Crystal & System & Functional & Remark & Result \\
\hline
Mn$_{2}$P$_{2}$SeS$_{5}$ & ultrathin sheet & SevenNet-l3i5 (machine-learned potential) & not the ground state; doubtful: the cell and its end members may not have kept one structure & energy of mixing from MnPSe3 and MnPS3 as such sheets 4.592 meV/atom \\
BiSb$_{3}$O$_{4}$Br$_{4}$ & ultrathin sheet & WC & - & calculated widest gap near the Fermi level 1.671 eV; calculated gap between filled and empty levels 1.671 eV \\